First-principles data

Formula  Space group  System  Method  Result
francium palladium bromide (Fr2PdBr6)  Fm-3m  -  r2SCAN  theoretical largest Eg near the Fermi energy 0.983 eV; theoretical HOMO-LUMO gap 0.983 eV
Mo2CoNi intermetallic  P4/mmm  Vac(Mo)⁰, 32-atom simulation cell  r2SCAN+rVV10  average DOS within approximately ±0.4 eV of the Fermi level 0.791 states/eV per atom; near-EF spin polarization 7.48 %; M_tot per cell 7.35 μB; largest local spin magnetic moment μ_spin 1.392 μB
In3Se2S2  C2/m  -  r2SCAN+SOC  average DOS within approximately ±0.2 eV of the Fermi level 0.184 states/eV per atom
BaPd2Al3  P6/mmm  Ni substituting for Pd, 1 in 12  r2SCAN  substitution energy 1.0 eV